First-principles data

[TASK] Si vacancy near the SiO2 interface with fully relaxed (001)-oriented Si0.25Ge0.75, z = 2.4 Å into Si0.25Ge0.75, with z = 0 at interface 1, site surrounded by 2 Ge and 2 Si nearest neighbours (remark: one site in one model; includes a wider rearrangement of the stack; the same calculation in HSE06 missed its lab check): defect transition level (0/-1) above EV of Si0.25Ge0.75 = 0.00 eV